Crystal  System  Theory  Remark  Desorption energy of the volatile product [eV]
OH-terminated α-cristobalite SiO2(101), 4.9 single SiOH/nm²  reaction O-V(NMe2)3* → O-V(NMe2)(NMeCH2)* + HNMe2 (hydrogen transfer between ligands; following O-H* + V(NMe2)4 → O-V(NMe2)3* + HNMe2; the grafted V is bonded to one O of the surface), 1.63 nm² surface cell  ωB97M-V//r2SCAN+rVV10 with a CCSD(T) cluster correction  not checked against measurements; the reference surface isn't in its lowest form  0.98